Simulation summary

Crystal  System  Theory  Remark  Result
α-cristobalite SiO2(101) surface with 4.9 single silanol groups per nm²  those unreacted O-H bonds that were held in place (3 per cell) around the step O-Ru(C5H5)(CO)2* + H2O → O-Ru(OH)(CO)2* + CpH (earlier: RuCpEt(CO)2 binds at O-H and loses Et as C2H6), cell area 1.6 nm²  finite-field PBEsol  not checked against measurements; the product may have lower forms; each bond is taken as a local mode  post-reaction IR intensity summed over their stretching modes, with the field perpendicular to the surface 22 km/mol
Si(100)-2×1 saturated with one OH and one H per dimer (OH groups aligned on one side of the row)  those unreacted Si-H bonds that were held in place (2 per cell) around the step O-H* + MoO2Cl2 → O-MoO2Cl* + HCl, cell area 1.2 nm²  finite-field PBEsol  not checked against measurements; each bond is taken as a local mode  total IR int. of their str. modes (before step, out-of-plane E-field) 28 km/mol
hydroxylated α-Al2O3(0001), with 15.3 bridging OH per nm²  those unreacted O-H bonds that were held in place (13 per cell) around the step O-H* + MoOCl4 → O-MoOCl3* + HCl, 1.4 nm² cell  finite-field PBEsol  not checked against measurements; each bond is taken as a local mode  total IR int. of their str. modes (before step, out-of-plane E-field) 76 km/mol